First-principles data

crystal  symmetry  case  theory  remark  result
Si2N2O  Cmc21, no. 36  oxygen vacancy paired with a hydrogen interstitial defect, charge +1, atom: N with 3 Si at 1.69 to 1.75 Å, 2.6 Å from the defect  r2SCAN meta-GGA  the H fills the vacancy  net Bader charge on N in the ground state -2.29 e; N Bader charge variation ΔQ with respect to the perfect lattice 0.02 e
pristine C54 TiSi2(001)  -  N atom (bonded to 2 C and Ta; N-C 1.45 Å, N-Ta 1.98 Å) of intact adsorbed Ta(NMe2)5, areal coverage of 0.64 per square nanometer  r2SCAN on r2SCAN+rVV10 geometries  the thin slab distorts; the surface is metastable, as it has a lower form; at best metastable, as a reacted form is lower  N Bader charge (ground state) -1.28 e
β-Si3N4(0001) surface with 6.0 NH2 and 6.0 NH groups per nm²  -  surface N atom (bonded to 3 H and Si; donating an H bond to N, donating 2 H bonds to O; level with the adsorbate-free surface's top heavy atom) beside reacted trifluoroacetylacetone (enol) (split into C5H4F3O2 (with no bond to the surface) and H (on N)), areal coverage of 0.67 per square nanometer  r2SCAN on r2SCAN+rVV10 geometries  other products may be lower  N Bader charge (ground state) -1.58 e; N Bader charge (core-hole state, incl. hole charge) -1.50 e
hydroxylated monoclinic HfO2(001) surface (7.6 bridging OH/nm²)  -  N atom (in C11H24N3Zr; bonded to 2 C and Zr, and to Hf of the surface) of reacted ZrCp(NMe2)3 (turned into C11H24N3Zr (with H from the slab, on Hf and O)), areal coverage of 0.95 per square nanometer  r2SCAN on r2SCAN+rVV10 geometries  other products may be lower  N Bader charge (ground state) -1.29 e; N Bader charge (core-hole state, incl. hole charge) -1.21 e; extra electrons in the adsorbate's Bader volumes with the core hole relative to the ground state (overestimate of charge transfer) 0.21
a-InGaZnO4 functionalized with OH at 6.9 groups/nm²  -  N atom (in C8H19N2Ta; bonded to C and Ta) of the adsorbed product of the step O-H* + O-Ta(NtBu)(NEt2)2* → (O)2Ta(NtBu)(NEt2)* + HNEt2 (earlier: Ta(NtBu)(NEt2)3 binds at O-H and loses NEt2 as HNEt2), areal coverage of 0.86 per square nanometer  r2SCAN on r2SCAN+rVV10 geometries  one small patch, and a learned potential made the glass; the surface is metastable, as it has a lower form; the product may have lower forms  N Bader charge (ground state) -1.27 e; N Bader charge (core-hole state, incl. hole charge) -1.13 e; extra electrons in the adsorbate's Bader volumes with the core hole relative to the ground state (overestimate of charge transfer) 0.25
Si  P63/mmc, no. 194  Si-site N substitution at the I3 (T2) fault lying in the (0001) plane, net charge +1 e  r2SCAN (VASP)  -  nitrogen Bader net charge at the nearest site to the fault plane -2.1 e; minimum N–Si separation for the site nearest the fault plane 2.015 Å; distance of the N atom from its nominal position when occupying the site nearest the fault plane 0.02 Å; shortest N–Si bond length far from the fault 2.012 Å; off-site shift Δr(N) at a site remote from the fault 0.02 Å
(NH2 + H)/AlN(10-10) (one Al-NH2 bond per top Al, one N-H bond per top N)  -  surface N atom (bonded to 3 Al, and to Zn of the adsorbate; 1.8 Å below the adsorbate-free surface's top heavy atom) beside the adsorbed product of the step N-H* + ZnEt2 → N-ZnEt* + C2H6, areal coverage of 1.08 per square nanometer  r2SCAN on r2SCAN+rVV10 geometries  the product may have lower forms  N Bader charge (ground state) -2.22 e; N Bader charge (core-hole state, incl. hole charge) -1.68 e
clean GaN(10-10) surface  -  surface N atom (bonded to 3 Ga, and to W of the adsorbate; 0.2 Å above the adsorbate-free surface's top heavy atom) beside the adsorbed product of the step WF6 → WF5* + F*, areal coverage of 1.01 per square nanometer  r2SCAN on r2SCAN+rVV10 geometries  the product may have lower forms  N Bader charge (ground state) -1.50 e; N Bader charge (core-hole state, incl. hole charge) -1.28 e